LDA run on few-layer MoSe2 (N = 3, stacking order AbA BcB AbA), stacking listed bottom to top, anions in uppercase, symmetric dual-gate doping, electronic temperature 300 K, fixed atomic positions (remark: not checked against measurements) finished: proportion of carriers residing in layer 1 from the bottom for a total sheet hole density of 0.3×10¹³ cm⁻² = 0.19, proportion of carriers residing in layer 2 from the bottom for a total sheet hole density of 0.3×10¹³ cm⁻² = 0.61, proportion of carriers residing in layer 3 from the bottom for a total sheet hole density of 0.3×10¹³ cm⁻² = 0.19, fraction of carriers in layer 1 from the bottom at an electron density of 0.3×10¹³ cm⁻² = 0.30, fraction of carriers in layer 2 from the bottom at an electron density of 0.3×10¹³ cm⁻² = 0.40, fraction of carriers in layer 3 from the bottom at an electron density of 0.3×10¹³ cm⁻² = 0.30
LDA run on stack of 3 WSe2 monolayers arranged AbA, BcB, CaC from bottom to top, stacking listed bottom to top, anions in uppercase, symmetric dual-gate doping, electronic temperature 300 K, fixed atomic positions (remark: not checked against measurements) finished: proportion of carriers residing in layer 1 from the bottom for a total sheet hole density of 0.3×10¹³ cm⁻² = 0.14, proportion of carriers residing in layer 2 from the bottom for a total sheet hole density of 0.3×10¹³ cm⁻² = 0.57, proportion of carriers residing in layer 3 from the bottom for a total sheet hole density of 0.3×10¹³ cm⁻² = 0.29, fraction of carriers in layer 1 from the bottom at an electron density of 0.3×10¹³ cm⁻² = 0.39, fraction of carriers in layer 2 from the bottom at an electron density of 0.3×10¹³ cm⁻² = 0.44, fraction of carriers in layer 3 from the bottom at an electron density of 0.3×10¹³ cm⁻² = 0.17
r2SCAN+rVV10 run on stack of 3 MoS2 monolayers arranged AbA, BcB, CaC from bottom to top, stacking listed bottom to top, anions in uppercase, symmetric dual-gate doping, electronic temperature 300 K, fixed atomic positions (remark: not checked against measurements) finished: proportion of carriers residing in layer 1 from the bottom for a total sheet hole density of 0.3×10¹³ cm⁻² = 0.16, proportion of carriers residing in layer 2 from the bottom for a total sheet hole density of 0.3×10¹³ cm⁻² = 0.56, proportion of carriers residing in layer 3 from the bottom for a total sheet hole density of 0.3×10¹³ cm⁻² = 0.28, fraction of carriers in layer 1 from the bottom at an electron density of 0.3×10¹³ cm⁻² = 0.70, fraction of carriers in layer 2 from the bottom at an electron density of 0.3×10¹³ cm⁻² = 0.24, fraction of carriers in layer 3 from the bottom at an electron density of 0.3×10¹³ cm⁻² = 0.07
rev-vdW-DF2 with spin-orbit coupling run on 3-layer stack of BN in Ab Bc Ab stacking, stacking listed bottom to top, anions in uppercase, symmetric dual-gate doping, electronic temperature 300 K, fixed atomic positions (remark: not checked against measurements) finished: proportion of carriers residing in layer 1 from the bottom for a total sheet hole density of 0.3×10¹³ cm⁻² = 0.46, proportion of carriers residing in layer 2 from the bottom for a total sheet hole density of 0.3×10¹³ cm⁻² = 0.07, proportion of carriers residing in layer 3 from the bottom for a total sheet hole density of 0.3×10¹³ cm⁻² = 0.46
LDA run on 3-layer WS2 slab with the stacking sequence AbA-CaC-AbA, stacking listed bottom to top, anions in uppercase, symmetric dual-gate doping, electronic temperature 300 K, fixed atomic positions (remark: not checked against measurements) finished: proportion of carriers residing in layer 1 from the bottom for a total sheet hole density of 0.3×10¹³ cm⁻² = 0.23, proportion of carriers residing in layer 2 from the bottom for a total sheet hole density of 0.3×10¹³ cm⁻² = 0.55, proportion of carriers residing in layer 3 from the bottom for a total sheet hole density of 0.3×10¹³ cm⁻² = 0.23, fraction of carriers in layer 1 from the bottom at an electron density of 0.3×10¹³ cm⁻² = 0.23, fraction of carriers in layer 2 from the bottom at an electron density of 0.3×10¹³ cm⁻² = 0.55, fraction of carriers in layer 3 from the bottom at an electron density of 0.3×10¹³ cm⁻² = 0.23
r2SCAN+rVV10 run on 3-layer stack of H-MoTe2 in AbA BcB CaC stacking, stacking listed bottom to top, anions in uppercase, symmetric dual-gate doping, electronic temperature 300 K, fixed atomic positions (remark: not checked against measurements) finished: proportion of carriers residing in layer 1 from the bottom for a total sheet hole density of 0.3×10¹³ cm⁻² = 0.09, proportion of carriers residing in layer 2 from the bottom for a total sheet hole density of 0.3×10¹³ cm⁻² = 0.40, proportion of carriers residing in layer 3 from the bottom for a total sheet hole density of 0.3×10¹³ cm⁻² = 0.51, fraction of carriers in layer 1 from the bottom at an electron density of 0.3×10¹³ cm⁻² = 0.50, fraction of carriers in layer 2 from the bottom at an electron density of 0.3×10¹³ cm⁻² = 0.37, fraction of carriers in layer 3 from the bottom at an electron density of 0.3×10¹³ cm⁻² = 0.12
r2SCAN+rVV10 run on 3-layer stack of InSe in AbbA CaaC AbbA stacking, stacking listed bottom to top, anions in uppercase, symmetric dual-gate doping, electronic temperature 300 K, fixed atomic positions (remark: not checked against measurements) finished: proportion of carriers residing in layer 1 from the bottom for a total sheet hole density of 0.3×10¹³ cm⁻² = 0.26, proportion of carriers residing in layer 2 from the bottom for a total sheet hole density of 0.3×10¹³ cm⁻² = 0.49, proportion of carriers residing in layer 3 from the bottom for a total sheet hole density of 0.3×10¹³ cm⁻² = 0.26, fraction of carriers in layer 1 from the bottom at an electron density of 0.3×10¹³ cm⁻² = 0.31, fraction of carriers in layer 2 from the bottom at an electron density of 0.3×10¹³ cm⁻² = 0.38, fraction of carriers in layer 3 from the bottom at an electron density of 0.3×10¹³ cm⁻² = 0.31